Calculated properties

derived from AMSET without the carriers' screening of phonons (r2SCAN's bands fitted to HSE06's, with spin-orbit coupling), and from the phonons' Boltzmann equation (r2SCAN) gives HgGa4P4Se (space group R3m) an n-type zT_max at 600 K with κ_lat extrapolated from 300 K of 0.46. Boltzmann equation in r2SCAN+rVV10, with Na's mass set to 108 predicts that NaGaTe2 (space group I4/mcm) (temperature: 300, mass of: Na, mass: 108.0) has a r2SCAN Boltzmann-transport lattice thermal conductivity κ_lat at 300 K, averaged over x, y and z, with the mass of one element artificially changed of 0.74 W/mK, a lattice thermal conductivity along the most conductive direction at 300 K (BTE, r2SCAN, atomic mass of one element changed) of 1.49 W/mK, a κ_lat along the lowest-conductivity axis (T = 300 K, BTE, r²SCAN, mass of one atomic species changed) of 0.36 W/mK, a r2SCAN-BTE phonon thermal conductivity anisotropy factor (highest/lowest direction) at 300 K after changing the atomic mass of one element of 4.10, an isotopically pure average lattice thermal conductivity at 300 K (r2SCAN, BTE, one element's mass changed) of 0.76 W/mK and a mean fractional linewidth ⟨Γ/ω⟩ at T = 300 K from the phonon BTE (r2SCAN, one element assigned a different mass) of 6.48 %. harmonic phonons in HSE06 (as a correction to r2SCAN's) gives tialite (aluminium titanate) a HSE06 frequency of the softest zone-centre optic mode (negative when imaginary) of 162 cm^-1, a HSE06 highest zone-center phonon frequency without the non-analytical correction of 907 cm^-1, a lowest phonon frequency at cell-doubling wavevectors (HSE06, negative if imaginary) of 87 cm^-1, a wavenumber of the largest imaginary mode at the HSE06 level (written as negative, 0 if absent) of 0 cm^-1, an upper limit of the phonon spectrum calculated with HSE06 of 964 cm^-1 and an average vibrational frequency calculated with the HSE06 hybrid functional of 459 cm^-1. perturbation theory (r2SCAN) predicts that CuZnAuSiTe4 (space group I-4) (temperature: 300, bands: hse06, carriers: electrons, doping: 19) has an electronic contribution to the dielectric constant as entered in AMSET of 12.4. DFT (r2SCAN) predicts that Cr2Mn6Cu3Al8Si10 (space group I4/mmm) has a formation energy of -0.28 eV atom⁻¹. r2SCAN+rVV10 gives InSnI3 (space group Pnma) a net magnetic moment μ of 0.00 μB/atom. hybrid DFT (HSE06) gives TmOBr (space group R-3m) (remark: 4f levels left out) a computed direct band gap of 5.22 eV. DFT (r2SCAN) gives La3S4 (space group Cmmm) (spin-orbit: if heavy) a r2SCAN electron-phonon resistivity at 300 K in the lowest-resistivity direction, including any SOC correction of 38.67 uOhm cm, a maximum-to-minimum directional resistivity ratio from r2SCAN with any spin-orbit coupling correction of 1.76, a phonon-limited resistivity at 77 K from the Ziman formula (r2SCAN, including any spin-orbit correction) of 7.05 uOhm cm, a r2SCAN phonon-limited temperature coefficient of resistivity α at 300 K with any correction for spin-orbit coupling of 0.364 % per K, a τ_Drude (300 K, r2SCAN, SOC-corrected where applicable) of 12.9 fs and a Drude plasma frequency calculated with r2SCAN of 2.89 eV.